Within B2GP-PLYP-D3(BJ)//ωB97X-D3(BJ), the gas-phase ion-pair formation e⁻ + GeF → Ge⁺ + F⁻ + e⁻ (remark: not checked against measurements) is found to have a thermodynamic threshold (T = 0 K) of 9.63 eV. Within CCSD(T)//ωB97X-D3(BJ), the dissociative attachment of a free electron to GaH(PH₃) (gas phase, products Ga(PH₃)⁻ and H) (remark: not checked against measurements) is found to have a thermodynamic threshold (T = 0 K) of 2.50 eV. the gas-phase dissociative electron attachment e⁻ + TaCl4(NEtMe) → TaCl3(NEtMe)⁻ + Cl was studied in PBE0-D3(BJ)//ωB97X-D3(BJ) (remark: not checked against measurements; a ground state's spin is unsure), where its thermodynamic threshold (T = 0 K) equals 2.79 eV. Within r2SCAN-D4//ωB97X-D3(BJ), the gas-phase dissociative electron attachment e⁻ + TiCpCl3 → TiCl3⁻ + Cp (remark: not checked against measurements) is found to have a thermodynamic threshold (T = 0 K) of 1.37 eV. Within PBE0-D3(BJ)//ωB97X-D3(BJ), the gas-phase ion-pair formation e⁻ + SiHMe(OEt) → SiMe(OEt)⁺ + H⁻ + e⁻ (remark: not checked against measurements) is found to have a thermodynamic threshold (T = 0 K) of 9.41 eV. the gas-phase dissociative ionization e⁻ + GeMe3(OMe) → GeMe2(OMe) + CH3⁺ + 2 e⁻ was studied in ωB97M-V//ωB97X-D3(BJ) (remark: not checked against measurements), where its thermodynamic threshold (T = 0 K) equals 13.15 eV. Within PBE0-D3(BJ)//ωB97X-D3(BJ), the gas-phase dissociative ionization e⁻ + MoHCl2 → MoHCl + Cl⁺ + 2 e⁻ (remark: not checked against measurements) is found to have a thermodynamic threshold (T = 0 K) of 16.89 eV. Within CCSD(T)//ωB97X-D3(BJ), the dissociative attachment of a free electron to SbCl₅ (gas phase, products SbCl₄⁻ and Cl) (remark: not checked against measurements) is found to have a thermodynamic threshold (T = 0 K) of -1.93 eV. the dissociative attachment of a free electron to PtOCl (gas phase, products PtCl⁻ and O) was studied in B2GP-PLYP-D3(BJ)//ωB97X-D3(BJ) (remark: not checked against measurements; a ground state's spin is unsure), where its thermodynamic threshold (T = 0 K) equals 1.50 eV. Within CCSD(T)//ωB97X-D3(BJ), dissociative electron capture by gaseous MgHCl to give MgCl + H⁻ (remark: not checked against measurements) is found to have a thermodynamic threshold (T = 0 K) of 2.23 eV. dissociative electron capture by gaseous B(SiH₃)Cl₂ to give B(SiH₃)Cl + Cl⁻ was studied in B2GP-PLYP-D3(BJ)//ωB97X-D3(BJ) (remark: not checked against measurements), where its thermodynamic threshold (T = 0 K) equals 1.49 eV. the gas-phase dissociative ionization e⁻ + Si(SiMe3)F2 → SiF2 + SiMe3⁺ + 2 e⁻ was studied in r2SCAN-D4//ωB97X-D3(BJ) (remark: not checked against measurements), where its thermodynamic threshold (T = 0 K) equals 7.86 eV. Within ωB97M-V//ωB97X-D3(BJ), ion-pair production in the gas phase (e + RuI(CO)₄ → CO⁺ + RuI(CO)₃⁻ + e) (remark: not checked against measurements) is found to have a thermodynamic threshold (T = 0 K) of 12.55 eV. the gas-phase ion-pair formation e⁻ + SeMe → Se⁻ + CH3⁺ + e⁻ was studied in ωB97M-V//ωB97X-D3(BJ) (remark: not checked against measurements), where its thermodynamic threshold (T = 0 K) equals 10.45 eV. the gas-phase ion-pair formation e⁻ + SiH(OEt)2 → Si(OEt)2⁺ + H⁻ + e⁻ was studied in B2GP-PLYP-D3(BJ)//ωB97X-D3(BJ) (remark: not checked against measurements), where its thermodynamic threshold (T = 0 K) equals 9.41 eV. Within PBE0-D3(BJ)//ωB97X-D3(BJ), the gas-phase ion-pair formation e⁻ + Br2 → Br⁺ + Br⁻ + e⁻ (parent molecule: bromine) (remark: not checked against measurements) is found to have a thermodynamic threshold (T = 0 K) of 10.46 eV. Within PBE0-D3(BJ)//ωB97X-D3(BJ), the gas-phase dissociative ionization e⁻ + Ir(EtCp)(CO)2 → Ir(CO)2⁺ + EtCp + 2 e⁻ (remark: not checked against measurements; a ground state's spin is unsure) is found to have a thermodynamic threshold (T = 0 K) of 12.60 eV. Within ωB97M-V//ωB97X-D3(BJ), the gas-phase dissociative electron attachment e⁻ + SiFCl3 → SiCl3 + F⁻ (remark: not checked against measurements) is found to have a thermodynamic threshold (T = 0 K) of 3.30 eV. Within CCSD(T)//ωB97X-D3(BJ), the gas-phase dissociative electron attachment e⁻ + SiMe2(OiPr) → SiMe2⁻ + OiPr (remark: not checked against measurements) is found to have a thermodynamic threshold (T = 0 K) of 3.42 eV. the gas-phase dissociative electron attachment e⁻ + BHMe2 → BMe2⁻ + H was studied in ωB97M-V//ωB97X-D3(BJ) (remark: not checked against measurements), where its thermodynamic threshold (T = 0 K) equals 4.40 eV. Within B2GP-PLYP-D3(BJ)//ωB97X-D3(BJ), the gas-phase dissociative electron attachment e⁻ + Rh(MeCp)(C2H4) → Rh(C2H4) + MeCp⁻ (remark: not checked against measurements) is found to have a thermodynamic threshold (T = 0 K) of 1.89 eV. the gas-phase ion-pair formation e⁻ + WPhF5 → WF5⁻ + Ph⁺ + e⁻ was studied in B2GP-PLYP-D3(BJ)//ωB97X-D3(BJ) (remark: not checked against measurements), where its thermodynamic threshold (T = 0 K) equals 8.57 eV. Within CCSD(T)//ωB97X-D3(BJ), the gas-phase ion-pair formation e⁻ + SiH2(OiPr) → SiH(OiPr)⁺ + H⁻ + e⁻ (remark: not checked against measurements) is found to have a thermodynamic threshold (T = 0 K) of 9.81 eV. the electron-induced heterolytic cleavage CrO₂Cl₂ → CrO₂Cl⁺ + Cl⁻ in the gas phase was studied in PBE0-D3(BJ)//ωB97X-D3(BJ) (remark: not checked against measurements), where its thermodynamic threshold (T = 0 K) equals 10.11 eV.